DFT results

TaN/Ge(111) by r2SCAN with HSE06 band edges (remark: this method failed its lab check) → Schottky barrier height for electrons 0.57 eV, Schottky barrier height for holes 0.08 eV; vs expt.: TaN on Ge: Schottky barrier for electrons = 0.22 eV (n-type, sputtered nitride with 54.2% N)